Calculated properties

formula	space group	theory	remark	theoretical band gap [eV]	experiment
NaMgAs	P4/nmm, tetragonal	HSE06	-	1.78	-
Li2SiOS2	Cmc2_1, orthorhombic	HSE06+D3	-	5.01	-
Al3BN4	Cm, monoclinic	HSE06	-	5.29	-
Cd5OSe4	I-4m2	HSE06	-	1.24	-
SnGe4Te4Se	R3m, rhombohedral	HSE06	-	0.75	-
In2SiTe6	C2/c, monoclinic	DD-RSH-CAM with spin-orbit coupling	-	1.34	-
MgZn3Se4	P-43m, cubic	HSE06	-	2.58	-
ZnAlAsS	R3m	HSE06	-	2.27	-
SbSe	P-3m1, trigonal	HSE06	-	0.00	-
AgBr2	P-1, triclinic	HSE06	-	0.12	-
ErMn2Si2	I4/mmm, tetragonal	r2SCAN	4f levels left out	0.00	-
Cu2In2SeS3	C2	HSE06	-	1.09	CuInS1.5Se0.5 (alloy, I-42d): band gap 1.3 eV (film, spray pyrolysis)
Dy5Ni2In4	Pbam, orthorhombic	r2SCAN+rVV10	4f levels left out	0.00	-
CdZnPb2As4	I-4, tetragonal	HSE06+D3	-	0.00	-
Ag2HgSiSe2S2	P1, triclinic	r2SCANh	-	1.73	-
SrY2S4	Pnma, orthorhombic	G0W0 with spin-orbit coupling	-	3.33	band gap 3.1 eV (orthorhombic)
BaSrTa2O7	Immm, orthorhombic	HSE06	-	3.75	-
Sc4C3	I-43d	GW (G₀W₀@r2SCAN)	-	0.99	-
GeSi3O8	P3221	r2SCAN	-	5.74	-
columbite-type cadmium metaniobate	-	HSE06	-	3.37	-
NdSBr	P2_1/c, monoclinic	HSE06	4f levels left out	3.50	-
CaBi4S7	Cm, monoclinic	HSE06	-	1.71	-
K2CuCl5	I4mm	HSE06	-	1.10	-
Sr2Al2O5	Ima2, orthorhombic	HSE06	-	4.70	-